DFT results

Q: What does r2SCAN+rVV10 give for hexafluoroacetylacetone (enol) adsorbed on amorphous SiO2 with 4.1 Si-CH3 per nm² (undissociated, 0.69 molecules/nm²) (remark: not checked against measurements; one small patch, and a learned potential made the glass; at best metastable, as a reacted form is lower in r2SCAN+rVV10)?
A: The adsorption energy (negative if bound) is -0.72 eV.

Task: estimate the r2SCAN+rVV10 result for Zr(NMe2)4 adsorbed on bare amorphous InGaZnO4 (undissociated, 0.86 molecules/nm²) (remark: partly dissociated, with a bond stretched by over 18%; one small patch, and a learned potential made the glass).
Answer: net Bader charge on the adsorbate 0.29 e and vacuum level shift on adsorption -1.56 eV

Task: estimate the PBEsol ΔSCF on r2SCAN+rVV10 geometries result for a surface Al atom (bonded to 3 O, and to O of the adsorbate; 0.3 Å above the adsorbate-free surface's top heavy atom) beside intact adsorbed MoOCl4 on bare α-Al2O3(0001) (coverage 0.73 per nm²) (remark: its lab check passed, but had no case like this; partly dissociated, with a bond stretched by over 18%; a bond of the surface opens).
Answer: core-level Al 2p3/2 binding-energy shift (relative to the substrate's own line) 0.18 eV

Q: What does DD-RSH-CAM give for Cl_O in Al2MgO4 spinel (space group Fd-3m) (remark: this charge state isn't settled)?
A: The distance from the Cl atom to its nearest neighbour, Al (charge +1) is 2.31 Å, the displacement of the Cl atom from the lattice site (charge +1) is 0.43 Å, the distance from the Cl atom to its nearest neighbour, Al (charge -1) is 2.37 Å and the displacement of the Cl atom from the lattice site (charge -1) is 0.37 Å.

Q: What does PBE0-D3(BJ)//ωB97X-D3(BJ) give for dissociative electron attachment to gas-phase SiF(NCO) producing SiF⁻ and NCO (remark: not checked against measurements)?
A: The thermochemical threshold energy at 0 K is 3.92 eV.

Task: estimate the DFT-r2SCAN result for Ge (Fd-3m) doped with 0.463 at.% substitutional Si (2.0×10²⁰ cm⁻³) (periodic dopants in charge state q = 0, undoped lattice parameters from r2SCAN) (remark: not checked against measurements).
Answer: theoretical change in the band gap from the dopants' lattice strain alone 0.002 eV

Q: What does r2SCAN-D4/SMD//B3LYP-D4 give for the breaking of the Ga-P bond in a cluster model of GaP, Ga(OH)2(H2O)-PH2, on reaction with HF in the aqueous phase (4 additional explicit water molecules, 1 M etchant, pathway in which the metal first binds the incoming group) (remark: this method missed its lab check; the metal has fewer neighbors than in many solids, so may react far more easily than its film; the metal may hold too few waters; ωB97M-V's barriers on metals are below measured ones)?
A: The Gibbs energy barrier at 25 °C (largest rise from the reactants or any minimum reached first, even off the path) is 63.3 kJ/mol and the log10 of the Eyring rate per bond in s⁻¹ (25 °C, 1 mol/L of etchant) is 1.7.

Task: estimate the r2SCAN+rVV10//rev-vdW-DF2 result for the transfer of a single fluorine atom from adsorbed Al(CH3CH(CH2)CH3)F2 to the aluminum-terminated Al3Ta(110) surface leaving adsorbed Al(CH3CH(CH2)CH3)F (remark: the same calculation in rev-vdW-DF2 missed its lab check).
Answer: activation barrier from the adsorbed reactant 0.87 eV and energy of the transition state relative to the gas-phase reactant -1.67 eV